Simulation summary

| crystal | symmetry | theory | remark | result |
|---|---|---|---|---|
| vanadium arsenide (VAs) | Cmcm | r2SCAN meta-GGA | - | relative change in cell parameter a (%) for a relative volume change of 1% 0.38; percent change in lattice parameter b per 1% change in volume 0.54; percent expansion of the c axis for 1% volume expansion 0.08 |
| SnTiO4 | I41md | r2SCAN meta-GGA | - | relative change in cell parameter a (%) for a relative volume change of 1% 0.41; percent expansion of the c axis for 1% volume expansion 0.19 |
| TiBaOF4 | Pbcm | r2SCAN meta-GGA | - | relative change in cell parameter a (%) for a relative volume change of 1% 0.71; percent change in lattice parameter b per 1% change in volume 0.13; percent expansion of the c axis for 1% volume expansion 0.16 |
| Ba(OH)2·H2O | Pmc21 | r²SCAN+rVV10 | - | relative change in cell parameter a (%) for a relative volume change of 1% 0.01; percent change in lattice parameter b per 1% change in volume 0.35; percent expansion of the c axis for 1% volume expansion 0.64 |
| dihafnium silicide (Hf2Si) | I4/mcm | r2SCAN meta-GGA | - | relative change in cell parameter a (%) for a relative volume change of 1% 0.33; percent expansion of the c axis for 1% volume expansion 0.34 |
| tin(II) oxide carbodiimide (Sn2O(CN2)) | Pccn | r2SCAN meta-GGA | - | relative change in cell parameter a (%) for a relative volume change of 1% 0.74; percent change in lattice parameter b per 1% change in volume 0.07; percent expansion of the c axis for 1% volume expansion 0.20 |
| Ga3Sr3SbSi2O14 | P321 | r2SCAN meta-GGA | - | relative change in cell parameter a (%) for a relative volume change of 1% 0.39; percent expansion of the c axis for 1% volume expansion 0.23 |
| hafnium monosulfide (HfS) | I41md | r2SCAN meta-GGA | - | relative change in cell parameter a (%) for a relative volume change of 1% 0.31; percent expansion of the c axis for 1% volume expansion 0.37 |
| alpha-NaNH2 | Fddd | r2SCAN meta-GGA | In frozen waves, with the same functional and other k-points, the mode nearest to the one at 20 cm⁻¹ lies at 4, so that frequency is doubtful | relative change in cell parameter a (%) for a relative volume change of 1% 0.62; percent change in lattice parameter b per 1% change in volume -0.12; percent expansion of the c axis for 1% volume expansion 0.51 |
| Ni13Ce3B2 | P6/mmm | r2SCAN meta-GGA | - | relative change in cell parameter a (%) for a relative volume change of 1% 0.39; percent expansion of the c axis for 1% volume expansion 0.22 |
| TiFeF6 | P-1 | r²SCAN+U | - | relative change in cell parameter a (%) for a relative volume change of 1% 0.57; percent change in lattice parameter b per 1% change in volume 0.53; percent expansion of the c axis for 1% volume expansion 0.10 |
| AuPO4 | C2/c | r2SCAN meta-GGA | - | relative change in cell parameter a (%) for a relative volume change of 1% -0.17; percent change in lattice parameter b per 1% change in volume 1.32; percent expansion of the c axis for 1% volume expansion -0.09 |
| Ge3TeSe2 | P3m1 | r²SCAN+rVV10 | - | relative change in cell parameter a (%) for a relative volume change of 1% 0.13; percent expansion of the c axis for 1% volume expansion 0.75 |
| In2Sr | P63/mmc | r2SCAN meta-GGA | - | relative change in cell parameter a (%) for a relative volume change of 1% 0.25; percent expansion of the c axis for 1% volume expansion 0.49 |
| LaAu2Si2 | I4/mmm | r2SCAN meta-GGA | - | relative change in cell parameter a (%) for a relative volume change of 1% 0.39; percent expansion of the c axis for 1% volume expansion 0.23 |
| Sc2Gd2BaO7 | P42/mnm | r2SCAN meta-GGA | - | relative change in cell parameter a (%) for a relative volume change of 1% 0.33; percent expansion of the c axis for 1% volume expansion 0.34 |